compound  symmetry  system  functional  result
rhombohedral LiCs5SbAs  R3m  -  DFT (PBEsol)  volume 42 Å³/atom
tetragonal CuYSi  P4/nmm  at 1.5 GPa  HSE06 hybrid DFT  density of states within about 0.2 eV of the Fermi level 0.248 states/eV per atom
NpSi3  P4/mmm  +0.8% biaxial strain in the (001) plane  PET-OMat-S (machine-learned potential)  volume 16 Å³/atom
rhombohedral Mo2Ti2WC5  R3m  -3.6% biaxial strain in the (0001) plane  r2SCAN meta-GGA  density of states within about 0.2 eV of the Fermi level 0.410 states/eV per atom; energy relative to the unstrained cell 49.83 meV/atom; mean in-plane stress, positive in tension -22.55 GPa